Calculations on Zn substituting for Ga at the (110) antiphase boundary in gallium phosphide (F-43m, cubic) (after sliding sideways from the ideal structure, charge -1) with PBEsol on rescaled r2SCAN geometries (VASP) (remark: not checked against measurements; the reference site may not be converged) yield a segregation energy (on the site nearest the fault plane, negative if bound) of 0.200 eV and a segregation energy (on the lowest site near the fault, negative if bound) of -0.062 eV.
Calculations on the reaction iPr-amd* → CH3CH(CH3)NC(CH3)NC(CH3)CH3* + H* on Cu(111) (iPr-amd: N,N'-diisopropylacetamidinate) with optB88-vdW//rev-vdW-DF2 (remark: the same calculation in rev-vdW-DF2 missed its lab check) yield an activation barrier from the adsorbed reactant of 1.12 eV.
With r2SCAN-D4//PBE0-D3(BJ), we obtain for the gas-phase reaction Ti(nPr)Cl3 → TiHCl3 + propene (remark: not checked against measurements; the saddle lies below the separated products) an activation enthalpy at 298 K (one step) of 126.5 kJ/mol.
With ωB97X-D3(BJ), we obtain for the post-reaction complex of the abstraction MoCl5 + CH3 → MoCl4 + CH3Cl in the gas phase (triplet) a Mo-Cl distance (bond that the reaction breaks) of 2.65 Å, a Mo-Cl Mayer bond order (bond that the reaction breaks) of 0.38, a C-Cl distance (bond that the reaction forms) of 1.78 Å and a C-Cl Mayer bond order (bond that the reaction forms) of 0.91.